Calculated properties

Formula & Symmetry & Theory & me* [m_0] \\
\hline
K4SnGeSe2Te2 & Pm & r2SCAN+rVV10+SOC & 0.36 \\
Sb3AsO4F4 & P1, no. 1 & HSE06+D3(BJ) & 0.71 \\
Zr3PbO8 & I-42m, no. 121 & AK13 & 1.37 \\
calcium disulphide & Cmcm, no. 63 & r2SCAN+D3(BJ) & 0.38 \\
YGaO3 & R32, no. 155 & PBEsol & 0.36 \\
Rb2GeCl2Br4 & C2/m & mTASK & 0.62 \\
YIn2AlN4 & I-4, no. 82 & PBEsol & 0.26 \\
Ba3HfTi2O9 & P-3m1, no. 164 & mBJ & 0.90 \\